Computed values

At the rSCAN level, NaLiTaO2 (space group Cm, #8) (remark: doubtful: it includes the strain energy of another functional's geometry) shows a formation energy of -1.79 eV/atom.
According to BLYP, ordered Sn0.75Si0.25O2 (space group Pmmm, #47) (same cell size and shape as Sn3GeO8) has a mean electron effective mass of 0.18 m_e.